| compound | space group | case | theory | remark | initial-state Sn 3d binding-energy shift from the perfect crystal (mean over 2 atoms 2.0 Å from the defect's centre, the lower in value of 2 sorts there) [eV] | initial-state Sn 3d binding-energy shift from the perfect crystal (one atom 2.0 Å from the defect's centre, the higher in value of 2 sorts there) [eV] |
|---|---|---|---|---|---|---|
| rutile SnO2 | P42/mnm | vacancy of O, charge 0 | r2SCAN meta-GGA | such values missed their lab check, which had only other elements | 0.16 | 0.33 |